| Compound | Space group | Method | Remark | Computed excess of the least direct gap over the band gap by DD-RSH-CAM [eV] |
|---|---|---|---|---|
| VBi₃O₇ | P-1 | DD-RSH-CAM with spin-orbit coupling | - | 0.02 |
| ZrOTe | P4/nmm | DD-RSH-CAM with spin-orbit coupling | - | 0.15 |
| Mo₂Ta₂O₁₁ | R-3m | DD-RSH-CAM with spin-orbit coupling | - | 0.00 |
| hafnium carbodiimide | Pbcn | DD-RSH-CAM with spin-orbit coupling | - | 0.00 |
| NiMgF₆ | R-3 | DD-RSH-CAM | - | 0.22 |
| stannite-type copper zinc germanium sulfide | - | DD-RSH-CAM with spin-orbit coupling | - | 0.00 |
| 14H-silicon carbide | P3m1 | DD-RSH-CAM | - | 1.22 |
| OII-hafnium oxide | - | DD-RSH-CAM with spin-orbit coupling | - | 0.00 |
| Pb₃SrS₄ | R-3m | DD-RSH-CAM with spin-orbit coupling | - | 0.00 |
| SnBeP₂ | I-42d | DD-RSH-CAM with spin-orbit coupling | - | 0.07 |
| SmAlO3 | Pnma | DD-RSH-CAM | 4f levels left out | 0.02 |
| Zr₂K₂O₅ | Pnna | DD-RSH-CAM with spin-orbit coupling | - | 0.01 |